Simulation summary

Calculations on a slab model of the (101̄0) surface of niobium hemicarbide (Nb₂C) (~8 Å thick) with DFT (PBEsol) yield a calculated band gap of 0.00 eV.

Calculations on Se substituting for P in PbSnPCl in R3m (1 in 7) with r2SCAN+rVV10 yield a density of states within about 0.4 eV of the Fermi level of 0.136 states/eV per atom.

Calculations on Ni substituting for Zn (site 1 of 3) in Mg3Zn5O8 in Amm2 (20% Ni) with PBE+U yield a net spin moment of the cell of 2 μB and a largest spin moment on one atom of 1.790 μB.

With DFT (PBE), we obtain for hexagonal nickel monotelluride(112̄0) (9.9-Å-thick slab) (remark: doubtful: it includes the strain energy of another functional's geometry) a surface energy of 0.51 J/m².

With HSE03, we obtain for the (10-10) surface of CdMgO2 in R-3m (5.4 Å film) a calculated band gap of 1.34 eV.

With DFT (PBE), we obtain for the (11-20) surface of GdInN2 in R-3m (7.0 Å film) a mean distance to the nearest neighbour of 2.234 Å, a distance between the film's outermost nuclei of 5.315 Å and a shortest distance between two atoms of 2.181 Å.

Calculations on SnGe in F-43m with PW91 yield a density of states within about 0.4 eV of the Fermi level of 0.074 states/eV per atom.

With DFT (LDA), we obtain for a two-dimensional crystal of WReS₃Te in No. 11 (number of layers: 1) a calculated band gap of 0.00 eV.

Calculations on a two-dimensional crystal of germanous oxide (GeO) in No. 129 (number of layers: 3) with r2SCAN+rVV10 yield a cleavage energy of 0.65 J/m².

Calculations on Mo substituting for W in tetragonal WSi2 in I4/mmm (1 in 9) with PET-MAD-S 1.6 (machine-learned potential) yield a substitution energy of -0.45 eV.

Calculations on Pb replacing Sn (Pb_Sn) in D019 Ni₃Sn (substitution level 1/6) with DFT (PBEsol) yield a lattice constant a of 5.250 Å, a lattice constant c of 4.204 Å, a mean distance from the doped site to its 12 nearest neighbours of 2.656 Å and a change in volume per atom of 1.022 %.

Calculations on LaNiZnSi(100) in No. 65 (4.2-Å-thick slab) with DFT (PBE) yield a work function of 3.76 eV.